Calculated properties

At the PBEsol, with HSE06's band energies level, SiP [No. 164] (carriers: holes) shows a relative contribution of acoustic modes to the resistivity of holes, to the nearest 5% of 60 % and a hole density-of-states effective mass (HSE06 bands) of 1.55 m_e.

At the r2SCAN level, Ca2Si5N8 [No. 9] shows a mean linear thermal expansion coefficient at 300 K within the full quasi-harmonic approximation (r2SCAN) of 2.6 10⁻⁶/K and a proportion of the positive part of the thermal expansion coefficient α at 300 K cancelled by phonons with Grüneisen parameter γ < 0, from the r2SCAN functional of 0.00 %.